1. an isolated pair of neutral Al and Sc atoms, lowest electronic state found, relative to the separate atoms: scalar-relativistic CCSD(T) (remark: not checked against measurements) interatomic potential energy U(r) at r = 1.6 Å 6.988 eV, interatomic potential energy U(r) at r = 1.8 Å 3.556 eV, interatomic potential energy U(r) at r = 2 Å 1.557 eV, interatomic potential energy U(r) at r = 2.2 Å 0.293 eV, interatomic potential energy U(r) at r = 2.4 Å -0.523 eV
2. melt-quenched amorphous InGaZnO₄ (quench rate 3 K/ps), O atom (bonded to 2 In and 1 Ga; 3.25 Å from the defect) at an O vacancy holding one H (charge -1; as H on metal; the missing O was bonded to 1 In and 2 Ga; nearest metals Ga at 1.6 Å, In at 1.6 Å, Ga at 2.2 Å, In at 3.1 Å and Ga at 3.6 Å): r²SCAN (remark: such values missed their lab check; a learned potential made the glass; metals trap two of the electrons, and in HSE06 such forms are almost never as stable as charge +1) nuclear quadrupole coupling constant C_Q of ¹⁷O 4.92 MHz, ηQ 0.58
3. TaCp adsorbed on N-terminated ε-TaN(10-11): RPBE//rev-vdW-DF2 (remark: the same calculation in rev-vdW-DF2 missed its lab check) E_f [reference phases: Ta(s), CH₄(g), H₂(g)] 5.40 eV
4. bare W(110), tetrakis(dimethylamido)molybdenum adsorbed on a full inhibitor layer of butanethiol (bound by BuSH → C4H9* + S* + ½ H2; 2.7 per nm²), less one molecule per cell,, 1.48 nm² cell: rev-vdW-DF2//r2SCAN+rVV10 (remark: not checked against measurements; it binds more strongly between the inhibitors; its electronic state is in doubt) E_ads of the molecule (negative = bound) -1.08 eV
5. an isolated pair of neutral B and Ag atoms, lowest electronic state found, positive if the Ag end is positive: scalar-relativistic r2SCAN dipole moment with the atoms 0.4 Å apart -0.45 D, dipole moment with the atoms 0.45 Å apart -0.78 D, dipole moment with the atoms 0.5 Å apart -1.04 D, dipole moment with the atoms 0.6 Å apart -2.47 D, dipole moment with the atoms 0.7 Å apart -2.71 D, dipole moment with the atoms 0.8 Å apart -2.39 D
6. amorphous SiO2 with 4.1 OH per nm², reaction O-H* + O-Hf(NEt2)3* → (O)2Hf(NEt2)2* + HNEt2 (later ligand exchange; following O-H* + Hf(NEt2)4 → O-Hf(NEt2)3* + HNEt2; the grafted Hf is bonded to one O of the surface), 1.45 nm² cell: ωB97M-V//r2SCAN+rVV10 (remark: not checked against measurements; may be largely strain; one patch of a glass that a learned potential made) energy of reaction to the separated products -0.07 eV, surface reaction energy excluding product desorption -0.76 eV, desorption energy of the gaseous product 0.69 eV
7. theta-Al₂O₃, aluminum–oxygen divacancy, charge 0, spin 1/2, on the Al site with 4 O at a mean 1.77 Å and the O site with 3 Al at a mean 1.83 Å, about Cs symmetry, nucleus: Al with 4 O at 1.73 to 1.80 Å, 3.37 Å from the atom with the most spin, mean of 2 alike: DD-PBE0 on HSE06 geometries quadrupole coupling constant CQ(²⁷Al) 7.87 MHz, Voronoi atomic spin population ρ 0.000 electrons
8. HF₂⁻-induced Ge–Ge cleavage of GeH(GeH₃)F-GeH₃ in water (cluster model for Ge), 3 additional explicit H₂O, etchant at 1 mol L⁻¹, alternative pathway (direct, no adduct) rather than the lowest found: r2SCAN-D4/SMD//B3LYP-D4 (remark: this method missed its lab check; rough, as a constrained structure stands in for a saddle; ωB97M-V's barriers for Ge and SiGe are far above those from measured etch rates) effective activation Gibbs energy at 25 °C (maximum rise above the lowest preceding minimum, reactants included) 139.5 kJ/mol
9. sinoite (Si₂N₂O), complex formed by a substitutional Al impurity at the Si site and H in an interstitial position, charge -1, spin 1/2, about C1 symmetry, nucleus: H with 2 O at 2.39 to 2.46 Å and 2 N at 2.46 to 2.55 Å, part of the defect and with the most spin: HSE06 (remark: this charge is never the stable one) ¹H HFC Axx (principal value of smallest magnitude) 1407 MHz, middle principal ¹H HFC value by magnitude 1409 MHz, largest-magnitude eigenvalue of A(¹H) 1410 MHz
10. CH₄* → CH₃* + H* step on the Al-terminated γ-TiAl(110) slab: harmonic transition-state theory on optB88-vdW//rev-vdW-DF2 (remark: the same calculation in rev-vdW-DF2 missed its lab check on barriers) log10 kf(200 °C) in s⁻¹ -4.7, log10 kf(300 °C) in s⁻¹ -2.2, log10 kf(400 °C) in s⁻¹ -0.3, log10 of the reaction probability per incident gas molecule at 300 °C -13.5
11. bare (110) face of molybdenum, reaction Mo(NtBu)2(NMe2)2 → Mo(NtBu)(NMe2)2* + NtBu* (Mo(NtBu)2(NMe2)2 = bis(tert-butylimido)bis(dimethylamido)molybdenum) at a full inhibitor layer of acetic acid (bound by AcOH → C2H3O* + O* + ½ H2; 3.9 per nm²), less one molecule per cell,, 1.54 nm² surface unit cell: rev-vdW-DF2//r2SCAN+rVV10 (remark: not checked against measurements; the inhibitors move aside, over an unknown barrier) reaction energy from the separated reactants to the adsorbed products -1.01 eV
12. amorphous In-Ga-Zn oxide (In:Ga:Zn = 4:1:1), O atom (neighbours Ga at 1.96 Å (which has 4 O), In at 2.11 Å (5 O), In at 2.16 Å (5 O), In at 2.65 Å (6 O); 1.96 Å from the defect) at an O vacancy (charge +2; the missing O was bonded to 3 In and 1 Ga; nearest metals In at 2.2 Å, In at 2.3 Å, In at 2.4 Å, Ga at 2.4 Å and In at 3.1 Å): r2SCAN ΔSCF (remark: not checked against measurements; a learned potential made the glass; without the cell's charged background, about 0.2 eV higher per unit of positive charge) O 1s core-level shift (CLS) from the mean O binding energy in the pristine film 0.65 eV
13. gas-phase dissociative ionization e⁻ + InH(NEt2) → InH⁺ + NEt2 + 2 e⁻: B2GP-PLYP-D3(BJ)//ωB97X-D3(BJ) (remark: not checked against measurements) thermochemical threshold at 0 K 9.07 eV
14. β-Si3N4(0001) with 6.0 F and 6.0 NH per nm², Al atom (in C2H6Al; bonded to 2 C, and to F of the surface) of reacted AlMe3 (split into C2H6AlF (with F from the slab, with no bond to the surface) and CH3 (on Si)), surface coverage 0.67 nm⁻²: HSE06 ΔSCF on r2SCAN+rVV10 geometries (remark: its lab check passed, but had no case like this; its calibration, in a metal, may not carry over; other products may be lower) Al 2p3/2 core-level binding energy (CLBE, from the surface's pre-adsorption vacuum level, aligned to one measured peak) 79.78 eV
15. gas-phase dissociation c-C6H12⁺ → C6H11 (SMILES [CH]1CCCCC1) + H⁺, parent molecule: cyclohexane: ωB97M-V//ωB97X-D3(BJ) (remark: not checked against measurements) dissociation energy D_0 7.92 eV
16. SiBr₂Cl₂(ads) → SiBr₂Cl(ads) + Cl(ads) on Si-terminated NbSi₂(101̄2): rev-vdW-DF2 (remark: a lower path, on which other bonds change too, may exist) dTS(Cl-Si), breaking bond 2.17 Å, TS imaginary mode frequency with a frozen slab (absolute value) 80 1/cm, Q_ads^TS (Bader, net) -0.25 e, ΔZPE‡ (forward) -0.02 eV